DFT results

formula	space group	case	functional	remark	result	expt.
TiCd	P4/nmm	-	r2SCAN	-	D(E) averaged from about 0.2 eV below to about 0.2 eV above EF 0.532 states/eV per atom	-
monoclinic GeC3O8	C2, #5	antimony incorporated on the carbon sublattice (site 2 of 2), site fraction 1/6	PBEsol+D3(BJ)	doubtful: it includes the strain energy of another functional's geometry	substitutional energy -0.1 eV	-
tetragonal LaCu2Si2	I4/mmm, #139	-	r2SCAN	-	D(E) averaged from about 0.4 eV below to about 0.4 eV above EF 0.257 states/eV per atom	-
hcp hafnium(11-20) surface	-	d_slab = 9.6 Å	PBEsol	-	workfunction 3.2 eV	Hf (hcp, P63/mmc): work function = 3.6 eV (polycrystal)
hexagonal WSeTe	P-6m2, #187	neutral selenium on the tungsten site (next to 6 Se), 24-atom supercell, referenced to the pure elements	LDA	doubtful: it includes the strain energy of another functional's geometry	formation enthalpy 4.0 eV	-
WAl12	Im-3	-	PBEsol	-	unit-cell parameter a 7.546 Å; mass per unit volume 3.924 g cm⁻³; mean nearest-neighbour distance 2.719 Å; minimum nearest-neighbour distance 2.719 Å	a = 7.58 Å (WAl12 type), density = 3.88 g/cm³ (cubic)
orthorhombic Cd2Zn3Se4Te(100) surface	Imm2, #44	d_slab = 6.3 Å	LDA	doubtful: it includes the strain energy of another functional's geometry	surface formation energy 0.5 J/m^2	-
breithauptite (nickel antimonide)	-	(10-10) facet, d_slab = 3.4 Å	LDA	-	surface formation energy 1.3 J/m^2	-
HfCoNiSi2	I-4m2	As substituting for Si, 1 in 10	PBEsol	-	D(E) averaged from about 0.4 eV below to about 0.4 eV above EF 0.620 states/eV per atom; spin polarization P close to the Fermi level -2.10 %; total magnetic moment per cell 3.229 μ_B; highest spin moment of any atom 0.442 μ_B	-
orthorhombic CsTlPb2Br6	Pmn2_1, #31	-	PET-OMAD-S (machine-learned potential)	-	average volume per atom 35 Å³ per atom	-
rhombohedral TiTaCN	R3m, #160	niobium incorporated on the tantalum sublattice, site fraction 1/7	PET-OMat-S (machine-learned potential)	-	substitutional energy 0.2 eV	-
orthorhombic ZrWS2	Pmm2, #25	-	PBE	-	unit-cell parameter a 3.299 Å; cell parameter along the b axis 3.387 Å; cell length c 5.747 Å	-